Relaxed structures from a DFT study of these cases:
- H2 adsorbed on β-Si3N4(0001) with 6.0 OH and 6.0 NH per nm², carrying the product of O-H* + Ru(cymene)(chd) → O-Ru(cymene)(chd·H)*
- the reaction Ru(cymene)(chd·H)* + H2 → RuH(cymene)* + chd·H2 on β-Si3N4(0001) with 6.0 OH and 6.0 NH per nm², carrying the product of O-H* + Ru(cymene)(chd) → O-Ru(cymene)(chd·H)*
- the reaction Ru(cymene)(chd·H)* + H2 → RuH(cymene)(chd·H)* + H* (with that H on an atom that held the fragment) on β-Si3N4(0001) with 6.0 OH and 6.0 NH per nm², carrying the product of O-H* + Ru(cymene)(chd) → O-Ru(cymene)(chd·H)*
- the reaction Ru(cymene)(chd·H)* + H2 → Ru(chd·H)(H2)* + cymene on β-Si3N4(0001) with 6.0 OH and 6.0 NH per nm², carrying the product of O-H* + Ru(cymene)(chd) → O-Ru(cymene)(chd·H)*

They can include metastable forms and reference structures, such as a clean host or a free molecule. Learned potentials proposed many of the starting structures, and made any amorphous part.

A slab (C16H60N60O9RuSi45), relaxed in r2SCAN+rVV10 with the first 60 atoms held:
191
Lattice="13.1581 0 0 -6.5791 11.3953 0 0 0 30" pbc="T T F"
H 10.907 0.976 6
H 6.859 1.361 6
H 1.971 1.461 6
H 4.328 4.775 6
H 0.28 5.159 6
H 8.55 5.26 6
H -2.251 8.573 6
H 6.859 8.958 6
H 1.971 9.058 6
H 4.546 1.866 6.36
H -0.657 2.727 6.36
H 9.268 3.005 6.359
H -2.033 5.664 6.36
H 5.922 6.525 6.36
H 2.69 6.803 6.359
H 4.546 9.463 6.36
H -0.657 10.323 6.36
H -3.89 10.602 6.359
N 8.772 0 7.197
Si 10.487 0.212 7.197
Si 7.731 1.378 7.197
Si 1.52 2.207 7.197
N -0.203 2.392 7.197
N 4.609 2.426 7.197
N 8.752 2.779 7.197
N 2.193 3.798 7.197
Si 3.908 4.011 7.197
Si 1.152 5.177 7.197
Si 8.099 6.006 7.197
N -1.97 6.225 7.197
N 6.376 6.19 7.197
N 2.173 6.577 7.197
N -4.386 7.597 7.197
Si -2.672 7.809 7.197
Si 7.731 8.975 7.197
Si 1.52 9.804 7.197
N -0.203 9.989 7.197
N 4.609 10.023 7.197
N -4.406 10.375 7.197
N 4.386 0 8.649
N 10.985 1.02 8.649
N 1.97 1.372 8.649
N 6.782 1.406 8.649
Si 5.059 1.591 8.649
Si -1.152 2.42 8.649
Si 9.251 3.586 8.649
N -2.193 3.798 8.649
N 4.406 4.818 8.649
N 0.203 5.205 8.649
N 8.549 5.171 8.649
Si -1.52 5.39 8.649
Si 5.427 6.218 8.649
Si 2.672 7.384 8.649
N 4.386 7.597 8.649
N -2.173 8.617 8.649
N 1.97 8.969 8.649
N 6.782 9.003 8.649
Si 5.059 9.188 8.649
Si -1.152 10.017 8.649
Si -3.908 11.183 8.649
N 8.774 0.002 10.118
Si 10.493 0.199 10.097
Si 7.738 1.387 10.101
Si 1.505 2.208 10.099
N -0.221 2.4 10.098
N 4.616 2.406 10.101
N 8.765 2.788 10.095
N 2.193 3.798 10.125
Si 3.916 3.993 10.098
Si 1.162 5.191 10.096
Si 8.084 6.009 10.094
N -1.967 6.213 10.1
N 6.358 6.191 10.099
N 2.19 6.589 10.099
N 8.768 7.597 10.122
Si -2.669 7.804 10.119
Si 7.738 8.987 10.097
Si 1.51 9.806 10.098
N -0.218 9.99 10.102
N 4.621 10.009 10.099
N -4.401 10.389 10.095
N 10.999 0.995 11.55
N 0.222 5.238 11.547
N 8.519 5.169 11.542
N 1.998 8.993 11.539
N 1.935 1.373 11.553
N 6.799 1.419 11.557
Si 5.077 1.569 11.561
Si -1.167 2.411 11.558
Si 9.249 3.601 11.552
N 4.418 4.786 11.553
Si -1.502 5.4 11.563
Si 5.413 6.199 11.558
Si 2.675 7.412 11.555
N -2.189 8.589 11.583
N 6.8 9.019 11.552
Si 5.08 9.182 11.56
Si -1.165 9.984 11.57
Si -3.913 11.196 11.557
N -2.199 11.385 11.637
N -2.191 3.808 11.656
N 4.394 7.593 11.659
N -0.158 9.953 12.936
Si 10.466 0.218 13.013
Si 7.724 1.352 13.031
Si 1.528 2.219 13.015
N -0.174 2.437 12.966
N 4.559 2.427 12.963
N 8.779 2.719 12.952
Si 3.895 4.005 13.015
Si 1.164 5.166 13.004
Si 8.11 6.013 13.001
N -2.011 6.237 12.992
N 6.404 6.219 12.97
N 2.195 6.536 12.963
Si 7.741 8.948 13.013
Si 1.52 9.81 13.01
N 4.571 10.036 12.974
N -4.395 10.324 12.965
Si -2.659 7.851 13.114
N 2.194 3.801 13.16
N 8.772 7.581 13.174
N 2.192 11.389 13.151
H 4.116 1.801 13.636
H 9.559 2.611 13.601
H -0.474 3.163 13.615
H -2.526 5.589 13.588
H 2.97 6.449 13.619
H 6.107 6.956 13.61
H 4.079 9.412 13.613
H -3.6 10.191 13.595
H -0.701 9.638 13.748
H 8.445 4.159 14.103
H -0.616 5.761 14.055
H 1.896 0.426 14.211
H 11.853 1.412 14.205
H 6.037 2.021 14.236
H 5.294 5.194 14.183
H 1.847 8.027 14.225
H 6.002 9.562 14.182
O 10.943 1.085 14.315
O 2.018 1.385 14.327
O 4.388 4.858 14.321
O 8.59 5.112 14.282
O 0.144 5.174 14.281
O 6.744 8.942 14.313
O 2.024 8.978 14.328
O 6.803 1.44 14.365
O -2.182 8.725 14.357
H -2.139 11.128 14.413
C -2.151 11.284 15.488
H -3.22 6.105 15.597
H 4.219 7.058 15.606
H 4.045 7.783 15.614
H -0.039 10.409 15.638
H 4.417 0.975 15.671
H -4.196 10.365 15.693
H 7.833 7.262 15.878
H -0.772 5.956 16.103
C -0.981 10.599 16.138
C -3.268 10.554 16.235
C -2.82 6.621 16.46
Ru -2.142 8.768 16.534
C -1.423 6.544 16.734
H 7.964 5.06 17.007
C 7.942 7.239 16.966
H 6.362 5.777 17.216
C -3.738 7.339 17.249
H 6.084 8.284 17.228
H 7.482 9.351 17.189
H 1.15 6.809 17.291
H 2.738 0.881 17.384
C 7.42 5.886 17.465
C 7.123 8.385 17.543
C -1.081 10.493 17.522
C -3.471 11.258 17.56
C -0.881 7.264 17.794
C 0.576 7.213 18.124
H -0.201 10.169 18.068
H -4.221 10.756 18.173
C -3.176 8.108 18.311
C -2.109 11.288 18.288
H 4.844 0.921 18.379
H 0.967 8.203 18.366
H 7.522 5.809 18.551
C -1.783 8.063 18.566
H 7.137 8.379 18.636
H -3.807 8.722 18.938
H 0.741 6.574 18.997
H -2.198 10.912 19.311
H -1.386 8.659 19.378

A slab (C16H58N60O9RuSi45), relaxed in r2SCAN+rVV10 with the first 60 atoms held:
189
Lattice="13.1581 0 0 -6.5791 11.3953 0 0 0 30" pbc="T T F"
H 10.907 0.976 6
H 6.859 1.361 6
H 1.971 1.461 6
H 4.328 4.775 6
H 0.28 5.159 6
H 8.55 5.26 6
H -2.251 8.573 6
H 6.859 8.958 6
H 1.971 9.058 6
H 4.546 1.866 6.36
H -0.657 2.727 6.36
H 9.268 3.005 6.359
H -2.033 5.664 6.36
H 5.922 6.525 6.36
H 2.69 6.803 6.359
H 4.546 9.463 6.36
H -0.657 10.323 6.36
H -3.89 10.602 6.359
N 8.772 0 7.197
Si 10.487 0.212 7.197
Si 7.731 1.378 7.197
Si 1.52 2.207 7.197
N -0.203 2.392 7.197
N 4.609 2.426 7.197
N 8.752 2.779 7.197
N 2.193 3.798 7.197
Si 3.908 4.011 7.197
Si 1.152 5.177 7.197
Si 8.099 6.006 7.197
N -1.97 6.225 7.197
N 6.376 6.19 7.197
N 2.173 6.577 7.197
N -4.386 7.597 7.197
Si -2.672 7.809 7.197
Si 7.731 8.975 7.197
Si 1.52 9.804 7.197
N -0.203 9.989 7.197
N 4.609 10.023 7.197
N -4.406 10.375 7.197
N 4.386 0 8.649
N 10.985 1.02 8.649
N 1.97 1.372 8.649
N 6.782 1.406 8.649
Si 5.059 1.591 8.649
Si -1.152 2.42 8.649
Si 9.251 3.586 8.649
N -2.193 3.798 8.649
N 4.406 4.818 8.649
N 0.203 5.205 8.649
N 8.549 5.171 8.649
Si -1.52 5.39 8.649
Si 5.427 6.218 8.649
Si 2.672 7.384 8.649
N 4.386 7.597 8.649
N -2.173 8.617 8.649
N 1.97 8.969 8.649
N 6.782 9.003 8.649
Si 5.059 9.188 8.649
Si -1.152 10.017 8.649
Si -3.908 11.183 8.649
N 8.774 0.002 10.119
Si 10.493 0.199 10.098
Si 7.737 1.387 10.102
Si 1.505 2.208 10.099
N -0.22 2.4 10.098
N 4.616 2.406 10.102
N 8.765 2.788 10.095
N 2.193 3.798 10.126
Si 3.915 3.993 10.098
Si 1.162 5.191 10.095
Si 8.085 6.009 10.094
N -1.967 6.213 10.1
N 6.359 6.191 10.098
N 2.19 6.589 10.099
N 8.768 7.597 10.122
Si -2.668 7.805 10.12
Si 7.738 8.987 10.097
Si 1.51 9.806 10.098
N -0.218 9.991 10.102
N 4.621 10.009 10.099
N -4.401 10.389 10.096
N 0.221 5.238 11.546
N 8.52 5.169 11.541
N 1.998 8.992 11.539
N 11 0.994 11.55
N 1.936 1.373 11.553
N 6.799 1.419 11.558
Si 5.078 1.571 11.563
Si -1.167 2.411 11.558
Si 9.249 3.6 11.551
N 4.418 4.787 11.552
Si -1.503 5.399 11.562
Si 5.414 6.199 11.557
Si 2.675 7.412 11.554
N -2.188 8.59 11.583
N 6.8 9.019 11.551
Si 5.08 9.182 11.56
Si -1.164 9.985 11.571
Si -3.913 11.196 11.558
N -2.198 11.387 11.641
N -2.191 3.807 11.656
N 4.395 7.593 11.659
N -0.156 9.953 12.937
Si 10.467 0.217 13.014
Si 7.725 1.35 13.031
Si 1.529 2.22 13.015
N -0.173 2.439 12.965
N 4.562 2.433 12.966
N 8.78 2.718 12.952
Si 3.894 4.01 13.016
Si 1.163 5.166 13.003
Si 8.111 6.012 13
N -2.011 6.236 12.991
N 6.406 6.219 12.967
N 2.194 6.536 12.962
Si 7.741 8.946 13.012
Si 1.522 9.808 13.011
N 4.57 10.034 12.974
N -4.396 10.324 12.966
Si -2.658 7.851 13.114
N 2.193 3.802 13.158
N 8.773 7.581 13.174
N 2.193 11.388 13.152
H 4.118 1.808 13.638
H 9.56 2.61 13.6
H -0.474 3.165 13.615
H -2.526 5.588 13.586
H 2.971 6.441 13.615
H 6.11 6.955 13.608
H 4.079 9.412 13.616
H -3.602 10.19 13.596
H -0.7 9.642 13.75
H 8.445 4.157 14.101
H -0.617 5.76 14.054
H 1.896 0.427 14.211
H 11.854 1.413 14.204
H 6.038 2.022 14.234
H 5.282 5.205 14.199
H 1.839 8.022 14.217
H 6.002 9.561 14.181
O 10.944 1.086 14.314
O 2.018 1.386 14.326
O 4.373 4.876 14.32
O 8.591 5.11 14.28
O 0.143 5.174 14.281
O 6.741 8.937 14.311
O 2.028 8.97 14.326
O 6.802 1.439 14.365
O -2.179 8.723 14.357
H -2.142 11.128 14.418
C -2.158 11.281 15.494
H -3.214 6.094 15.593
H -0.045 10.409 15.65
H 4.408 0.971 15.68
H -4.202 10.358 15.688
H 7.837 7.231 15.864
H -0.767 5.954 16.106
C -0.99 10.595 16.147
C -3.277 10.547 16.235
C -2.818 6.611 16.457
Ru -2.15 8.762 16.535
C -1.423 6.539 16.735
H 7.974 5.039 17.008
C 7.94 7.217 16.953
H 6.367 5.748 17.207
C -3.741 7.327 17.242
H 6.074 8.256 17.192
H 7.467 9.329 17.159
H 1.142 6.782 17.309
H 2.719 0.87 17.387
C 7.424 5.865 17.46
C 7.111 8.363 17.516
C -1.096 10.485 17.53
C -3.487 11.247 17.561
C -0.886 7.261 17.797
C 0.572 7.222 18.125
H -0.217 10.163 18.08
H -4.238 10.74 18.169
C -3.187 8.096 18.307
H 0.964 8.222 18.321
C -2.128 11.278 18.294
H 4.822 0.912 18.388
H 7.523 5.796 18.546
C -1.794 8.055 18.567
H 7.115 8.364 18.609
H -3.822 8.707 18.933
H 0.742 6.624 19.025
H -2.221 10.899 19.316
H -1.402 8.652 19.382

A slab (C6H46N60O9RuSi45), relaxed in r2SCAN+rVV10 with the first 60 atoms held:
167
Lattice="13.1581 0 0 -6.5791 11.3953 0 0 0 30" pbc="T T F"
H 10.907 0.976 6
H 6.859 1.361 6
H 1.971 1.461 6
H 4.328 4.775 6
H 0.28 5.159 6
H 8.55 5.26 6
H -2.251 8.573 6
H 6.859 8.958 6
H 1.971 9.058 6
H 4.546 1.866 6.36
H -0.657 2.727 6.36
H 9.268 3.005 6.359
H -2.033 5.664 6.36
H 5.922 6.525 6.36
H 2.69 6.803 6.359
H 4.546 9.463 6.36
H -0.657 10.323 6.36
H -3.89 10.602 6.359
N 8.772 0 7.197
Si 10.487 0.212 7.197
Si 7.731 1.378 7.197
Si 1.52 2.207 7.197
N -0.203 2.392 7.197
N 4.609 2.426 7.197
N 8.752 2.779 7.197
N 2.193 3.798 7.197
Si 3.908 4.011 7.197
Si 1.152 5.177 7.197
Si 8.099 6.006 7.197
N -1.97 6.225 7.197
N 6.376 6.19 7.197
N 2.173 6.577 7.197
N -4.386 7.597 7.197
Si -2.672 7.809 7.197
Si 7.731 8.975 7.197
Si 1.52 9.804 7.197
N -0.203 9.989 7.197
N 4.609 10.023 7.197
N -4.406 10.375 7.197
N 4.386 0 8.649
N 10.985 1.02 8.649
N 1.97 1.372 8.649
N 6.782 1.406 8.649
Si 5.059 1.591 8.649
Si -1.152 2.42 8.649
Si 9.251 3.586 8.649
N -2.193 3.798 8.649
N 4.406 4.818 8.649
N 0.203 5.205 8.649
N 8.549 5.171 8.649
Si -1.52 5.39 8.649
Si 5.427 6.218 8.649
Si 2.672 7.384 8.649
N 4.386 7.597 8.649
N -2.173 8.617 8.649
N 1.97 8.969 8.649
N 6.782 9.003 8.649
Si 5.059 9.188 8.649
Si -1.152 10.017 8.649
Si -3.908 11.183 8.649
N 8.774 0.005 10.115
Si 10.493 0.199 10.098
Si 7.736 1.391 10.103
Si 1.504 2.209 10.098
N -0.222 2.399 10.1
N 4.614 2.407 10.101
N 8.759 2.797 10.1
N 2.193 3.798 10.121
Si 3.915 3.993 10.099
Si 1.162 5.19 10.097
Si 8.08 6.005 10.1
N -1.97 6.209 10.096
N 6.357 6.19 10.101
N 2.187 6.59 10.099
N 8.765 7.595 10.145
Si -2.672 7.797 10.097
Si 7.736 8.99 10.102
Si 1.511 9.809 10.098
N -0.217 9.994 10.101
N 4.621 10.008 10.098
N -4.401 10.389 10.096
N 10.998 0.994 11.549
N 1.935 1.373 11.55
N 0.218 5.228 11.546
N -2.194 8.605 11.537
N 1.985 8.992 11.539
N 6.795 1.423 11.555
Si 5.075 1.579 11.567
Si -1.165 2.406 11.563
Si 9.245 3.6 11.564
N 4.417 4.788 11.552
N 8.524 5.181 11.558
Si -1.502 5.388 11.556
Si 5.412 6.198 11.562
Si 2.666 7.41 11.559
N 6.801 9.02 11.558
Si 5.074 9.179 11.559
Si -1.163 9.999 11.566
Si -3.915 11.2 11.558
N -2.2 11.392 11.647
N -2.194 3.8 11.661
N 4.389 7.591 11.661
N -0.161 9.948 12.935
Si 10.457 0.222 13.011
Si 7.712 1.345 13.034
Si 1.535 2.221 13.015
N -0.169 2.426 12.97
N 4.56 2.441 12.968
N 8.762 2.719 12.963
Si 3.887 4.016 13.018
Si 1.15 5.165 13.013
Si 8.109 6 13.03
N 6.412 6.223 12.971
N -2.025 6.251 12.95
N 2.177 6.537 12.962
Si -2.637 7.857 13.028
Si 7.712 8.974 13.041
Si 1.52 9.808 13.015
N 4.549 10.033 12.965
N -4.394 10.326 12.968
N 2.187 3.804 13.147
N 2.186 11.39 13.141
N 8.768 7.599 13.298
H 4.121 1.817 13.644
H 9.54 2.608 13.614
H -0.475 3.14 13.631
H -2.477 5.624 13.614
H 2.939 6.459 13.634
H 6.101 6.946 13.62
H 4.038 9.414 13.597
H -3.597 10.199 13.598
H -0.687 9.889 13.807
H 5.899 9.561 14.092
H 1.913 0.429 14.2
H 11.846 1.396 14.232
H 8.48 4.166 14.158
H 5.266 5.192 14.244
H -0.546 5.797 14.24
O 10.929 1.085 14.314
O 2.059 1.384 14.314
H 6.039 2.001 14.279
O 4.349 4.886 14.321
O 0.165 5.139 14.316
O 8.627 5.122 14.305
H 1.829 8.047 14.273
O -2.238 8.703 14.324
O 2.054 8.988 14.324
O 6.653 8.963 14.281
O 6.776 1.378 14.36
Ru -3.721 7.909 15.577
H -4.698 10.451 15.638
H -2.225 10.536 16.027
H 7.927 7.638 16.111
H 8.422 6.801 16.22
C -4.254 9.787 16.377
C -2.826 10.086 16.816
H -1.394 8.319 16.851
C -2.409 8.651 17.047
H 7.02 9.265 17.266
C -5.136 9.565 17.583
C -3.333 7.833 17.718
H -2.761 10.728 17.709
H -3.009 6.857 18.065
H -5.248 10.505 18.14
C -4.486 8.475 18.462
H 7.941 7.717 18.751
H -4.103 8.904 19.396
